formula; symmetry; method; remark; formation energy [eV/atom]
Ga3Co4Mg; P4/mmm, no. 123; DFT (r2SCAN); -; -0.12
Al2CuPt2MnTi2; P-4m2, no. 115; MACE-MPA-0 (machine-learned potential); -; -0.71
Ga5NiEr; P4/mmm, no. 123; DFT (PBEsol); -; -0.51
GaCa2BaO4F; I4/mcm, no. 140; DFT (r2SCAN); -; -3.12
AlZr4CN4; Imm2, no. 44; DFT (r2SCAN); doubtful: it includes the strain energy of another functional's geometry; -1.58
AlIn3ScN5; Imm2, no. 44; hybrid DFT (HSE06); -; -0.54
Fe10CoPt; P-1; hybrid DFT (HSE06); -; -0.21
MnV11; Immm, no. 71; hybrid DFT (HSE06); doubtful: it relaxed to a cell whose proportions differ from the given one's by over 8%; 0.06
niobium oxide dibromide; C2/m, no. 12; SCAN+rVV10; -; -1.92
CsScSe2O8; P-3m1, no. 164; DFT (PBEsol); -; -1.59
AlIn3P2Sb2; Pm, no. 6; DFT (r2SCAN); -; -0.25
NiZnAs; F-43m; PET-OMat-S (machine-learned potential); -; -0.23
C4Te6; P21/c, no. 14; HSE06+D3(BJ); doubtful: it includes the strain energy of another functional's geometry; 0.94
ZnCu2GeS2Se2; P1, no. 1; DFT (PBEsol); -; -0.41
Sn4Ag5; I4/mmm, no. 139; DFT (PBEsol); -; 0.04
Al4In2N5Sb; P3m1, no. 156; PET-OMAD-S (machine-learned potential); -; -0.63
CoRuZr4; I422, no. 97; PET-OMat-S (machine-learned potential); -; -0.31
Zn2PbTe4; I-42m; r²SCAN+D3(BJ); doubtful: it includes the strain energy of another functional's geometry; -0.31
IrK2Cl2Br4; I4/mmm, no. 139; MS-PBEl; doubtful: it includes the strain energy of another functional's geometry; -0.98
AlB2N3; P63/m; hybrid DFT (HSE06); doubtful: it includes the strain energy of another functional's geometry; -1.07
Mo2PtSi2; C2/m, no. 12; PET-OMat-S (machine-learned potential); -; -0.31
NbNO2F6; C2/m, no. 12; r²SCAN+D3(BJ); -; -2.24
PbSnBe2P4; I-4, no. 82; optPBE-vdW; -; -0.17
UPd2Pb2; I4/mmm; DFT (LDA); -; 0.22
Al4Ni2PtW; R3m, no. 160; hybrid DFT (HSE06); -; -0.50
AlRbS2; Ama2, no. 40; PET-OMat-S+D3(BJ) (machine-learned potential); -; -1.36
Cd6S2SeTe3; P3m1, no. 156; hybrid DFT (HSE06); -; -0.62
YLaBa8Se10; P4, no. 75; optPBE-vdW; doubtful: it includes the strain energy of another functional's geometry; -2.09
MgPbAsO4F; C2/c, no. 15; SevenNet-0 (machine-learned potential); -; -1.96
ZnPt2Sc; Fm-3m, no. 225; hybrid DFT (HSE06); -; -1.07
PdCaSi2Ge; I4mm, no. 107; GAM; doubtful: it relaxed to a cell whose proportions differ from the given one's by over 8%; -0.25
In3Sc5; P4/mmm, no. 123; DFT (LDA); doubtful: it includes the strain energy of another functional's geometry; -0.42